Q: What does MVS give for cubic perovskite KNbO₃ (at 8 GPa) (remark: doubtful)?
A: The hole mass (harmonic mean over directions) is 1.399 m_e.

Q: What does optB88-vdW give for GaBr₂I in C2/m, #12 (at 2 GPa) (remark: doubtful)?
A: The hole mass (harmonic mean over directions) is 1.751 m_e.

Task: estimate the HISS result for C₈H₁₀P₂ in P2₁/c, #14 (remark: doubtful).
Answer: hole mass (harmonic mean over directions) 3.119 m_e

Q: What does DFT (PBEsol) give for RbMg₄Sb₃ in P4/mmm, #123 (+1% uniaxial strain along [001], other dimensions held)?
A: The hole mass (harmonic mean over directions) is 0.534 m_e, the energy relative to the unstrained cell is 0.306 meV/atom and the uniaxial stress, positive in tension is 0.320 GPa.

Task: estimate the DFT-LDA result for ZnGeIn₂O₅ in P3m1, #156 (remark: doubtful).
Answer: hole mass (harmonic mean over directions) 1.514 m_e

Task: estimate the DFT-LDA result for Pb₄H₈N₂S₂ in C2/c, #15.
Answer: hole mass (harmonic mean over directions) 0.584 m_e

Task: estimate the r2SCAN meta-GGA result for PbCdS₂ in P3m1, #156 (on the lattice of PbCdSe2) (remark: doubtful).
Answer: hole mass (harmonic mean over directions) 0.910 m_e

Q: What does v2-sregTM give for Pb4HfZr3S12 in Pm?
A: The hole mass (harmonic mean over directions) is 0.809 m_e.